Relaxed structures from a DFT study of the etch step *TaBr4 + *Br → TaBr5(g) (the Ta is an adatom, and takes Br from the terrace) on Ta(110) with 0.8 Br per nm² on its terrace

They can include metastable forms and reference structures, such as a clean host or a free molecule. Learned potentials proposed many of the starting structures, and made any amorphous part.

A slab (Br5Ta65), relaxed in r2SCAN+rVV10 with the first 32 atoms held:
70
Lattice="11.4097 0 0 -3.8032 10.7572 0 0 0 22.5" pbc="T T F"
Ta 0.951 1.345 6
Ta 3.803 1.345 6
Ta 6.656 1.345 6
Ta 9.508 1.345 6
Ta 0 4.034 6
Ta 2.852 4.034 6
Ta 5.705 4.034 6
Ta 8.557 4.034 6
Ta -0.951 6.723 6
Ta 1.902 6.723 6
Ta 4.754 6.723 6
Ta 7.606 6.723 6
Ta -1.902 9.412 6
Ta 0.951 9.412 6
Ta 3.803 9.412 6
Ta 6.656 9.412 6
Ta 0 0 8.329
Ta 2.852 0 8.329
Ta 5.705 0 8.329
Ta 8.557 0 8.329
Ta -0.951 2.689 8.329
Ta 1.902 2.689 8.329
Ta 4.754 2.689 8.329
Ta 7.606 2.689 8.329
Ta -1.902 5.379 8.329
Ta 0.951 5.379 8.329
Ta 3.803 5.379 8.329
Ta 6.656 5.379 8.329
Ta -2.852 8.068 8.329
Ta 0 8.068 8.329
Ta 2.852 8.068 8.329
Ta 5.705 8.068 8.329
Ta 3.81 1.328 10.645
Ta 6.648 1.338 10.645
Ta 9.501 1.344 10.628
Ta 0.963 1.36 10.649
Ta -0.013 4.011 10.609
Ta 2.834 4.008 10.619
Ta 8.548 4.04 10.648
Ta 4.766 6.748 10.63
Ta 1.922 6.751 10.627
Ta -1.887 9.43 10.622
Ta 0.942 9.421 10.642
Ta 6.647 9.426 10.629
Ta 5.707 4.01 10.665
Ta -0.967 6.736 10.691
Ta 7.614 6.728 10.703
Ta 3.785 9.403 10.662
Ta -0.022 0.06 12.842
Ta 0.954 5.358 12.815
Ta 3.773 5.39 12.828
Ta 2.833 0.016 12.886
Ta 4.793 2.614 12.919
Ta -0.933 2.674 12.856
Ta 7.658 2.655 12.874
Ta 9.456 5.33 12.945
Ta -0.037 8.142 12.932
Ta 5.649 8.138 12.89
Ta -2.82 8.202 12.922
Ta 1.888 10.733 12.878
Ta 4.732 10.721 12.881
Ta 6.701 5.3 12.981
Ta 1.851 2.733 13.127
Ta 2.896 8.038 13.14
Br 7.236 7.103 14.949
Br 5.005 4.379 15.078
Ta 2.357 5.366 15.064
Br -0.365 6.285 15.055
Br 1.835 2.953 15.806
Br 2.818 7.78 15.825

A slab (Br5Ta65), relaxed in r2SCAN+rVV10 with the first 32 atoms held:
70
Lattice="11.4097 0 0 -3.8032 10.7572 0 0 0 22.5" pbc="T T F"
Ta 0.951 1.345 6
Ta 3.803 1.345 6
Ta 6.656 1.345 6
Ta 9.508 1.345 6
Ta 0 4.034 6
Ta 2.852 4.034 6
Ta 5.705 4.034 6
Ta 8.557 4.034 6
Ta -0.951 6.723 6
Ta 1.902 6.723 6
Ta 4.754 6.723 6
Ta 7.606 6.723 6
Ta -1.902 9.412 6
Ta 0.951 9.412 6
Ta 3.803 9.412 6
Ta 6.656 9.412 6
Ta 0 0 8.329
Ta 2.852 0 8.329
Ta 5.705 0 8.329
Ta 8.557 0 8.329
Ta -0.951 2.689 8.329
Ta 1.902 2.689 8.329
Ta 4.754 2.689 8.329
Ta 7.606 2.689 8.329
Ta -1.902 5.379 8.329
Ta 0.951 5.379 8.329
Ta 3.803 5.379 8.329
Ta 6.656 5.379 8.329
Ta -2.852 8.068 8.329
Ta 0 8.068 8.329
Ta 2.852 8.068 8.329
Ta 5.705 8.068 8.329
Ta 0.95 1.336 10.601
Ta 3.824 1.337 10.642
Ta 9.5 1.348 10.611
Ta 6.659 1.353 10.633
Ta 0.012 4.021 10.624
Ta 2.854 3.996 10.638
Ta 8.559 4.029 10.649
Ta 1.923 6.704 10.603
Ta 4.784 6.733 10.626
Ta 7.616 6.706 10.647
Ta -1.899 9.411 10.647
Ta 3.817 9.42 10.635
Ta 5.716 4.026 10.662
Ta -0.958 6.73 10.689
Ta 0.942 9.413 10.683
Ta 6.664 9.417 10.69
Ta 10.458 2.666 12.827
Ta 2.922 8.078 12.827
Ta 8.53 8.072 12.819
Ta 2.829 0.02 12.859
Ta 8.558 0.045 12.904
Ta 5.74 0.058 12.932
Ta 1.867 2.598 12.944
Ta 4.828 2.609 12.931
Ta 7.605 2.671 12.898
Ta 0.973 5.304 12.858
Ta 6.763 5.33 12.944
Ta 3.851 5.358 12.928
Ta 9.486 5.359 12.946
Ta 0.047 0.1 12.966
Ta -0.042 8.08 13.03
Ta 5.68 8.038 13.059
Ta 2.393 6.445 14.869
Br 3.216 3.61 15.049
Br 6.256 9.809 15.002
Br -0.363 6.252 15.113
Br 1.552 9.122 15.06
Br 5.281 6.321 15.155

A slab (Br5Ta65), relaxed in r2SCAN+rVV10 with the first 32 atoms held:
70
Lattice="11.4097 0 0 -3.8032 10.7572 0 0 0 22.5" pbc="T T F"
Ta 0.951 1.345 6
Ta 3.803 1.345 6
Ta 6.656 1.345 6
Ta 9.508 1.345 6
Ta 0 4.034 6
Ta 2.852 4.034 6
Ta 5.705 4.034 6
Ta 8.557 4.034 6
Ta -0.951 6.723 6
Ta 1.902 6.723 6
Ta 4.754 6.723 6
Ta 7.606 6.723 6
Ta -1.902 9.412 6
Ta 0.951 9.412 6
Ta 3.803 9.412 6
Ta 6.656 9.412 6
Ta 0 0 8.329
Ta 2.852 0 8.329
Ta 5.705 0 8.329
Ta 8.557 0 8.329
Ta -0.951 2.689 8.329
Ta 1.902 2.689 8.329
Ta 4.754 2.689 8.329
Ta 7.606 2.689 8.329
Ta -1.902 5.379 8.329
Ta 0.951 5.379 8.329
Ta 3.803 5.379 8.329
Ta 6.656 5.379 8.329
Ta -2.852 8.068 8.329
Ta 0 8.068 8.329
Ta 2.852 8.068 8.329
Ta 5.705 8.068 8.329
Ta 3.822 1.34 10.648
Ta 6.66 1.344 10.65
Ta 9.503 1.351 10.613
Ta -0.002 4.019 10.636
Ta 2.854 4.003 10.626
Ta 8.55 4.027 10.633
Ta 1.928 6.709 10.603
Ta 4.792 6.734 10.638
Ta 7.622 6.706 10.641
Ta -1.898 9.41 10.647
Ta 3.82 9.405 10.625
Ta 6.663 9.416 10.601
Ta 0.95 1.336 10.69
Ta 5.717 4.025 10.661
Ta -0.952 6.732 10.685
Ta 0.943 9.415 10.688
Ta 2.841 0.022 12.821
Ta 8.58 0.006 12.829
Ta 0.965 5.31 12.829
Ta 5.714 0.027 12.945
Ta 4.837 2.604 12.943
Ta 7.626 2.695 12.897
Ta 10.421 2.672 12.903
Ta 3.839 5.341 12.927
Ta 6.76 5.333 12.927
Ta 9.466 5.323 12.934
Ta 2.929 8.07 12.858
Ta 5.776 8.131 12.944
Ta 8.534 8.083 12.854
Ta -0.024 8.105 13.031
Ta 7.528 10.679 12.965
Ta 1.924 2.725 13.059
Ta 2.33 6.349 14.869
Br 0.453 1.582 15.002
Br 5.296 6.509 15.043
Br -0.479 6.254 15.059
Br 1.594 9.014 15.115
Br 3.413 3.67 15.155

A slab (Br5Ta65), relaxed in r2SCAN+rVV10 with the first 32 atoms held:
70
Lattice="11.4097 0 0 -3.8032 10.7572 0 0 0 22.5" pbc="T T F"
Ta 0.951 1.345 6
Ta 3.803 1.345 6
Ta 6.656 1.345 6
Ta 9.508 1.345 6
Ta 0 4.034 6
Ta 2.852 4.034 6
Ta 5.705 4.034 6
Ta 8.557 4.034 6
Ta -0.951 6.723 6
Ta 1.902 6.723 6
Ta 4.754 6.723 6
Ta 7.606 6.723 6
Ta -1.902 9.412 6
Ta 0.951 9.412 6
Ta 3.803 9.412 6
Ta 6.656 9.412 6
Ta 0 0 8.329
Ta 2.852 0 8.329
Ta 5.705 0 8.329
Ta 8.557 0 8.329
Ta -0.951 2.689 8.329
Ta 1.902 2.689 8.329
Ta 4.754 2.689 8.329
Ta 7.606 2.689 8.329
Ta -1.902 5.379 8.329
Ta 0.951 5.379 8.329
Ta 3.803 5.379 8.329
Ta 6.656 5.379 8.329
Ta -2.852 8.068 8.329
Ta 0 8.068 8.329
Ta 2.852 8.068 8.329
Ta 5.705 8.068 8.329
Ta 0.943 1.327 10.615
Ta 3.803 1.344 10.648
Ta 9.508 1.344 10.59
Ta 6.664 1.361 10.615
Ta 8.545 4.02 10.615
Ta 7.607 6.723 10.649
Ta 6.669 9.425 10.615
Ta 0.004 4.039 10.661
Ta 2.859 4.022 10.665
Ta 5.696 4.04 10.652
Ta -0.964 6.725 10.665
Ta 1.902 6.723 10.67
Ta 4.769 6.721 10.665
Ta -1.891 9.405 10.653
Ta 0.945 9.425 10.665
Ta 3.8 9.407 10.662
Ta 2.816 0.033 12.902
Ta 5.741 0.107 12.896
Ta 8.596 0.053 12.857
Ta 1.867 2.582 12.896
Ta 10.422 2.633 12.857
Ta 4.791 2.656 12.901
Ta 7.6 2.692 12.899
Ta 0.881 5.28 12.935
Ta 9.419 5.307 12.897
Ta 6.7 5.353 12.901
Ta 5.795 8.137 12.897
Ta 8.516 8.092 12.902
Ta 2.923 8.167 12.936
Ta -3.796 10.752 12.898
Ta 3.81 5.375 12.987
Ta -0.005 8.072 12.984
Br 2.512 4.069 15.045
Br -0.807 6.417 15.044
Ta 1.9 6.725 14.973
Br 4.605 7.034 15.046
Br 1.29 9.378 15.045
Br 1.904 6.719 17.522
